Formula & Symmetry & Case & Method & Calculated band gap Eg [eV] \\
\hline
AlCu₃Ni₂ & Pm, monoclinic & (001) in-plane biaxial strain of +2.4% & PBEsol & 0.00 \\